First-principles data

Within AM05, GaInNi4Ti2 [#123] is found to have a mean atomic volume of 13.2 Å³/atom.